DFT results

formula; symmetry; functional; hole mass (harmonic mean over directions) [m_e]
GaBN2; P3m1; WC; 0.677